pristine copper (111) substrate, C atom (bonded to 3 H and C; one of 3 alike) of intact adsorbed tBuNH2, coverage 1.14 per nm²; r²SCAN ΔSCF on r²SCAN+rVV10 geometries (remark: its lab check passed, but had no case like this; the hole is probably overscreened in this small cell); C 1s core-level binding energy (CLBE, Fermi-level reference, aligned to one measured peak): 284.90 eV